* In3Al2BP3Sb3 (P31m, #157): PBE (remark: doubtful: it includes the strain energy of another functional's geometry) energy of mixing from InAlPSb and InBPSb in the P3m1 structure -13.76 meV/atom